Simulation summary

With r²SCAN, we obtain for Pt4ZnAl3 (space group #139) a unit-cell parameter a of 4.011 angstrom, a lattice parameter c of 14.21 angstrom, a calculated density of 13.46 g/cc, a mean nearest-neighbor separation of 2.653 angstrom and a closest atom–atom distance of 2.635 angstrom.

Calculations on InGaTeS5 (space group P1) with r²SCAN (remark: doubtful: two programs disagree under PBEsol) yield a unit-cell parameter a of 6.550 angstrom, a lattice parameter c of 6.883 angstrom and an average bond length from Ga to its 4 closest atoms of 2.288 angstrom.

With r²SCAN, we obtain for Sn at the Al position (Sn_Al) (site 5 of 6) in Al3P2As (space group #6) (1/12 substitution) a unit-cell parameter a of 6.840 angstrom, a cell length b of 3.935 angstrom, a lattice parameter c of 9.677 angstrom, a ⟨dNN⟩ (dopant site, 4-fold coordination) of 2.584 angstrom and a lattice volume change on a per-atom basis of 1.898 %.

Calculations on Zn at the Ga position (Zn_Ga) in Ca4Ag2InGa (space group #166) (1/4 substitution) with r²SCAN yield a unit-cell parameter a of 5.261 angstrom, a lattice parameter c of 25.75 angstrom, a ⟨dNN⟩ (dopant site, 8-fold coordination) of 3.204 angstrom and a lattice volume change on a per-atom basis of 0.051 %.

With r²SCAN, we obtain for Ru at the Fe position (Ru_Fe) (next to 4 Fe and 8 Ni) in Fe3Ni5 (space group #65) (1/12 substitution) a unit-cell parameter a of 7.102 angstrom, a cell length b of 7.112 angstrom, a lattice parameter c of 3.521 angstrom, a ⟨dNN⟩ (dopant site, 12-fold coordination) of 2.534 angstrom and a lattice volume change on a per-atom basis of 0.853 %.

With r²SCAN, we obtain for MgY2N (space group #194) a unit-cell parameter a of 3.492 angstrom and a lattice parameter c of 16.80 angstrom.

With r²SCAN, we obtain for Sb at the Te position (Sb_Te) (next to 2 Cd and 2 Zn) in CdZnTe2 (space group #5) (doped with 16.7% antimony) a unit-cell parameter a of 6.252 angstrom, a cell length b of 19.39 angstrom, a lattice parameter c of 6.249 angstrom, a ⟨dNN⟩ (dopant site, 4-fold coordination) of 2.695 angstrom and a lattice volume change on a per-atom basis of -0.677 %.

Calculations on Al substituting for Zn (site 1 of 2) in Mg2Zn3O5 (space group Cm) (1 in 9) with r²SCAN yield a unit-cell parameter a of 5.568 angstrom, a cell length b of 16.15 angstrom, a lattice parameter c of 3.233 angstrom, a ⟨dNN⟩ (dopant site, 4-fold coordination) of 1.796 angstrom and a lattice volume change on a per-atom basis of 0.117 %.

With r²SCAN, we obtain for Hf3Zr2C5 (space group #139) a unit-cell parameter a of 3.302 angstrom and a lattice parameter c of 23.34 angstrom.

Calculations on Se at the S position (Se_S) in copper silver sulfide (space group #63) (1/8 substitution) with r²SCAN yield a unit-cell parameter a of 3.946 angstrom, a cell length b of 6.829 angstrom, a lattice parameter c of 8.247 angstrom, a ⟨dNN⟩ (dopant site, 5-fold coordination) of 2.467 angstrom and a lattice volume change on a per-atom basis of 1.007 %.

Calculations on P at the S position (P_S) (site 1 of 3) in Sn2S3Se (space group #156) (1/12 substitution) with r²SCAN+D3(BJ) yield a unit-cell parameter a of 3.732 angstrom, a lattice parameter c of 11.64 angstrom, a ⟨dNN⟩ (dopant site, 3-fold coordination) of 2.569 angstrom and a lattice volume change on a per-atom basis of -1.876 %.

As measured, HgF2 (Fm-3m) has a = 5.55 Å (fluorite type (C1)). Calculations on HgF2 (space group Fm-3m) with HSE06 yield a unit-cell parameter a of 5.565 angstrom, a calculated density of 9.193 g/cc, a mean nearest-neighbor separation of 2.410 angstrom and a closest atom–atom distance of 2.410 angstrom.

Calculations on GeSi12C3 (space group #8) with PBEsol yield a unit-cell parameter a of 24.08 angstrom, a cell length b of 3.484 angstrom and a lattice parameter c of 6.254 angstrom.

With r²SCAN+D3(BJ), we obtain for TiNi2Te3 (space group #11) a unit-cell parameter a of 7.284 angstrom, a cell length b of 3.785 angstrom, a lattice parameter c of 10.05 angstrom, a calculated density of 6.840 g/cc, a mean nearest-neighbor separation of 2.525 angstrom and a β (conventional cell) of 106.3 degrees.

With HSE06, we obtain for Co substituting for B in SrB2PtO6 (space group R-3) (1 in 8) (remark: doubtful: two programs disagree under PBEsol) a unit-cell parameter a of 4.890 angstrom, a lattice parameter c of 16.88 angstrom, a ⟨dNN⟩ (dopant site, 3-fold coordination) of 1.824 angstrom and a lattice volume change on a per-atom basis of 1.658 %.

With PBEsol, we obtain for a (101) thin film of Sc3Ru2Pt (roughly 12 Å in thickness, corresponding to a {310} face of the cubic parent) a unit-cell parameter a of 3.204 angstrom, a cell length b of 10.03 angstrom, a mean nearest-neighbor separation of 2.655 angstrom and a thickness between the outermost atoms of 10.83 angstrom.

With r²SCAN, we obtain for NbIr5 (space group #10) a unit-cell parameter a of 3.885 angstrom, a cell length b of 3.891 angstrom, a lattice parameter c of 6.133 angstrom, a calculated density of 19.90 g/cc, a mean nearest-neighbor separation of 2.713 angstrom and an average bond length from Nb to its 12 closest atoms of 2.741 angstrom.

With HSE06, we obtain for Cd4ZnS5 (space group #44) a unit-cell parameter a of 4.083 angstrom, a cell length b of 20.53 angstrom, a lattice parameter c of 5.804 angstrom, a calculated density of 4.611 g/cc, a mean nearest-neighbor separation of 2.470 angstrom and a closest atom–atom distance of 2.356 angstrom.

With r²SCAN, we obtain for Tl at the In position (Tl_In) (site 1 of 2) in ThIn2PbTe4 (space group #10) (1/8 substitution) a unit-cell parameter a of 7.957 angstrom, a cell length b of 4.596 angstrom, a lattice parameter c of 8.379 angstrom, a ⟨dNN⟩ (dopant site, 6-fold coordination) of 3.496 angstrom and a lattice volume change on a per-atom basis of 0.281 %.

With r²SCAN, we obtain for Si at the Ga position (Si_Ga) (site 3 of 3) in Ga3AlP2As2 (space group #6) (doped with 16.7% silicon) a unit-cell parameter a of 5.489 angstrom, a cell length b of 3.977 angstrom, a lattice parameter c of 7.806 angstrom, a ⟨dNN⟩ (dopant site, 4-fold coordination) of 2.309 angstrom and a lattice volume change on a per-atom basis of -0.963 %.

With r²SCAN, we obtain for Fe at the Mn position (Fe_Mn) in B2 NiMn (1/16 substitution) a unit-cell parameter a of 2.916 angstrom, a ⟨dNN⟩ (dopant site, 8-fold coordination) of 2.490 angstrom and a lattice volume change on a per-atom basis of -0.321 %.

Calculations on Mo6Ni7 (space group #166) with r²SCAN yield a unit-cell parameter a of 4.716 angstrom, a lattice parameter c of 25.55 angstrom, a calculated density of 9.988 g/cc, a mean nearest-neighbor separation of 2.455 angstrom and a closest atom–atom distance of 2.348 angstrom.

With r²SCAN, we obtain for CdHg3S3Se (space group #38) a unit-cell parameter a of 4.237 angstrom, a cell length b of 8.465 angstrom, a lattice parameter c of 11.97 angstrom, a calculated density of 6.878 g/cc, a mean nearest-neighbor separation of 2.573 angstrom and an average bond length from Hg to its 4 closest atoms of 2.595 angstrom.

With r²SCAN, we obtain for Al substituting for Zn in La6Ru2Zn (space group C2/m) (1 in 4) a unit-cell parameter a of 10.48 angstrom, a cell length b of 5.304 angstrom, a lattice parameter c of 9.255 angstrom, a ⟨dNN⟩ (dopant site, 8-fold coordination) of 3.389 angstrom and a lattice volume change on a per-atom basis of 0.331 %.